Formula  System  Theory  Remark  Distance from F to the nearest host atom [Å]  Number of nearest neighbours of F
one additional F atom incorporated in an amorphous W2C matrix  averaged over amorphous models, bottleneck saddle of the minimum-barrier percolation path  r2SCAN  a learned potential made the glass  2.05  4.7